## a-HfO$_2$ functionalized with OH at 6.7 groups/nm², Mo atom (bonded to O and 4 Cl, and to O of the surface) of intact adsorbed MoOCl4, coverage 0.84 per nm²
r2SCAN ΔSCF on r2SCAN+rVV10 geometries results
remark: its lab check passed, but had no case like this; one small patch, and a learned potential made the glass; its calibration, in a metal, may not carry over; at best metastable, as a reacted form is lower; a bond of the surface opens; less sure, as electrons probably drifted into a level that the hole pulls down; functionals disagree widely; less sure for a transition metal in a compound
Mo 3d5/2 core-electron binding energy (CEBE) from the adsorbate-free substrate's vacuum level on a scale anchored to one measured line: 237.42 eV

## CHOH* → CH* + OH* on N/Ti-terminated TiN(100)
harmonic transition-state theory on r2SCAN+rVV10//rev-vdW-DF2 results
remark: the same calculation in rev-vdW-DF2 missed its lab check on barriers
log10 of the forward rate constant in s⁻¹ at 200 °C: 10.4
log10 of the forward rate constant in s⁻¹ at 300 °C: 10.9
log10 of the forward rate constant in s⁻¹ at 400 °C: 11.3
log10 of the backward rate constant in site⁻¹ s⁻¹ at 300 °C and unit coverages: 1.8

## unpassivated clean InAs(110) surface, reaction Bi (adatom) + As (top layer) → Bi (top layer) + As (adatom) (an adatom's exchange into the top layer), 1.57 nm² cell
rev-vdW-DF2//r2SCAN+rVV10 results
remark: not checked against measurements
energy of reaction: 0.56 eV
reaction energy into the product at the optimal site identified: 0.52 eV

## gaseous RhCp(CO)(py), name: carbonyl(cyclopentadienyl)(pyridine)rhodium
ωB97M-V without VV10//ωB97X-D3(BJ) results
remark: not checked against measurements
mean static electronic polarisability: 25.3 Å³

## amorphous In-Ga-Zn oxide (In:Ga:Zn = 1:1:4), O atom (of a hydroxyl; neighbours Zn at 2.02 Å (which has 4 O), In at 2.10 Å (4 O), Zn at 2.34 Å (5 O); H at 1.009 Å; 1.01 Å from the defect) at interstitial H (charge -1; as a hydroxyl; nearest metals In at 2.5 Å, Zn at 2.7 Å, Zn at 2.7 Å, Zn at 2.7 Å and Zn at 2.7 Å)
r2SCAN ΔSCF results
remark: a learned potential made the glass; metals trap two of the electrons, and in HSE06 such forms are almost never as stable as charge +1; includes a lasting rearrangement of the glass; without the cell's charged background, about 0.2 eV higher per unit of positive charge
O 1s XPS binding energy shift vs. the mean over O atoms in the defect-free film: 0.28 eV

## amorphous indium gallium zinc oxide with an atomic ratio of In:Ga:Zn = 2:2:1, Ga atom (bonded to 4 O; 3.54 Å from the defect) at interstitial H (charge -1; as a hydroxyl; nearest metals Zn at 2.5 Å, Ga at 2.5 Å, In at 2.7 Å, Ga at 2.8 Å and Ga at 2.8 Å)
DFT-r2SCAN results
remark: such values missed their lab check; a learned potential made the glass; metals trap two of the electrons, and in HSE06 such forms are almost never as stable as charge +1
⁷¹Ga quadrupolar coupling constant C_Q: 22.6 MHz
quadrupole asymmetry parameter η: 0.63

## an O vacancy near the interface of amorphous HfO2 on amorphous InGa3Zn2O8, 2.0 Å into the amorphous HfO2 from interface 1
HISS results
remark: one site in one model; one charge is only metastable; the same calculation in HSE06 missed its lab check
Fermi level above the amorphous InGa$_3$Zn$_2$O$_8$ VBM at which charge states +1 and 0 have equal formation energy: 4.80 eV

## bare monoclinic ZrO$_2$($\bar{1}$11) substrate, ordered monolayer of the carboxylic acid C13H26O2 (R-COOH → RCOO* + H*, R = dodecyl, H* on a surface anion), 2.25 molecules per nm², 1 per cell
optB88-vdW on rev-vdW-DF2 geometries results
remark: not checked against measurements
per-molecule reaction energy ΔE$_r$ (from the uncoated surface and gaseous reactant, ΔE$_r$ < 0 favorable): -3.74 eV

## 4H-SiC, scandium-for-carbon substitution, on the 2b site with 4 Si neighbours at a mean 1.88 Å
r2SCAN with HSE06 band edges + a polaron self-interaction correction results
remark: less sure for a partly filled d or f shell; the host's gap may be too narrow; this method missed its lab check
transition level ε(+/0) measured from the VBM: 2.60 eV
donor ionization energy (+/0): 0.54 eV

## amorphous AlOF model, reaction AlBr2* + F* → Al vacancy + AlFBr2(g) at a top Al atom (originally bonded to 4 F and 2 O), in a rebuilt form of the surface, 1.39 nm² cell
ωB97M-V//r2SCAN+rVV10 results
remark: not checked against measurements; a state may be metastable; one site of one small amorphous model
E$_{des}$(etch product): 5.21 eV

## gas-phase reaction Si(NMe2)3(OiPr) → SiH(NMe2)3 + Me2CO
PBE0-D3(BJ) results
transition-state imaginary wavenumber (magnitude): 445 cm⁻¹
C-H distance of the breaking bond at the TS: 1.438 Å
Si-O distance of the breaking bond at the TS: 2.215 Å
length of the incipient Si-H bond at the first-order saddle point: 1.612 Å

## adsorbed CCCC on the Ni-terminated (100) surface of δ-Ni$_2$Si (axis convention b < a < c)
rev-vdW-DF2 results
Bader charge on the adsorbate (net): -1.27 e
Δφ on adsorption at 1.05 nm² per adsorbate: 0.35 eV
highest harmonic vibrational frequency of the adsorbate: 1825 cm⁻¹

## adsorbed SiHOC(CH$_3$)(CHC(CH$_3$)(O)) on Ni(111)
r2SCAN+rVV10//rev-vdW-DF2 results
remark: the same calculation in rev-vdW-DF2 missed its lab check
formation energy w.r.t. CH$_4$(g) + H$_2$O(g) + SiH$_4$(g) + H$_2$(g): 2.96 eV

## organosilicate glass (SiCOH) with two methyl groups to three Si (modelled as Si27C18O45H54), one Kr atom
transition-state theory on rev-vdW-DF2 on r2SCAN+rVV10 geometries results
remark: not checked against measurements; the glass is a bond-switching model; uncertain by an order of magnitude or more; a real film may be far more permeable; in some cells one of the path's saddles is unconfirmed, so the barrier may be too low
log10 permeability in mol/(m s Pa) at 25 °C (dilute-gas limit, median of 5 cells): -20.1
log10 permeability in mol/(m s Pa) at 200 °C (dilute-gas limit, median of 5 cells): -17.8
log10 permeability in mol/(m s Pa) at 400 °C (dilute-gas limit, median of 5 cells): -16.6

## gas-phase reaction La(NEtMe)3 + NH3 → La(NH2)(NEtMe)2 + HNEtMe
CCSD(T)//PBE0-D3(BJ) results
remark: not checked against measurements; the saddle lies below the separated products; the reactants first form a complex; the barrier from the reactants' complex may be much higher
ΔH‡ (298 K), one step, relative to separated reactants: -39.4 kJ/mol

## gas-phase DEA reaction SiHCl$_2$I + e⁻ → SiCl$_2$I + H⁻
r2SCAN-D4//ωB97X-D3(BJ) results
remark: not checked against measurements
0 K thermochemical threshold energy: 2.86 eV